DFT results

Crystal; Space group; System; Theory; Adsorption energy of N less that of O by RPBE [eV]
hexagonal Tc₃Pt; P6₃/mmc; slab: large; RPBE; 0.07